Simulation summary

Calculations on the (10-2) surface of CuAlO(AsO4) [P21/c] with r2SCAN meta-GGA yield a surface energy per unit area of 0.8 J m⁻².
With HSE06 hybrid DFT, we obtain for gamma-Mg2GeO4 a calculated energy gap of 5.2 eV. Measurements on Mg2GeO4 (spinel, Fd-3m) find an optical gap of 5.1 eV (film, spectroscopic ellipsometry).
Calculations on SrAg2GeTe4 [I222] with r²SCAN+rVV10 yield a total magnetic moment per atom of 0.0 Bohr magnetons per atom.
With r²SCAN+U, we obtain for V9O17 [P-1] a Li insertion capacity of 36 mAh/g.
Calculations on AlTaO3 [C2/m] with HSE06 hybrid DFT yield a calculated energy gap of 1.0 eV.
Calculations on Ge4S9 [Pca2_1] with HSE06 hybrid DFT yield a calculated Eg (direct) of 3.18 eV and a calculated band gap with SOC of 3.18 eV.
Calculations on the F interstitial in Nb3N [Pnma] with r2SCAN meta-GGA yield a binding energy of a single interstitial F atom of 1.74 eV, a relaxation volume of one F interstitial of 8.1 Å^3 and a change in the cell's net magnetic moment due to a single fluorine interstitial of 0.00 Bohr magnetons.
Calculations on GeSe2 [Fdd2] with HSE06 hybrid DFT yield a calculated energy gap of 2.5 eV. Experimentally, GeSe2 (amorphous) has an optical gap of 2.24 eV (298 K, approximate).
Calculations on Cu2CN2 [I4/mmm] with r2SCAN meta-GGA yield a mass density of 4.56 g/cc and a cohesive energy per atom of 4.62 eV per atom.
With r²SCAN+rVV10, we obtain for MoTe [P6_3/m] a ΔHf of -0.2 eV per atom.
With r²SCAN+rVV10, against HSE06's band edges, we obtain for the H interstitial in spinel Lu2MgS4 a deepest defect level measured from the nearest band edge of 0.86 eV, a donor ionization energy ΔED from the conduction band edge of 0.86 eV, an acceptor charge transition level referenced to the VBM of 2.00 eV and a ΔE_form(H_i, q = +1) at the VBM of 0.00 eV.
With the RPA on formation and cohesion (on r²SCAN's orbitals), we obtain for ScTaC2 [R-3m] a formation energy E_f at the RPA level of -0.83 eV per atom and an atomisation energy per atom within the random phase approximation (RPA) of 7.38 eV per atom.